DFT results

r²SCAN+rVV10 predicts that the band of the bend of OH bonded to Si (mixed with the Si-O stretch of OH bonded to Si; motion of the slab's own bonds; the highest in wavenumber of 3 such; one mode per cell) at the reacting site before the step O-H* + O-MoOCl3* → (O)2MoOCl2* + HCl (earlier: MoOCl4 binds at O-H and loses Cl as HCl) on amorphous SiO2 with 4.1 OH per nm² (1.5 nm² cell) (remark: not checked against measurements; one small patch, and a learned potential made the glass) has an IR intensity per cell with the field normal to the surface of 15 km/mol.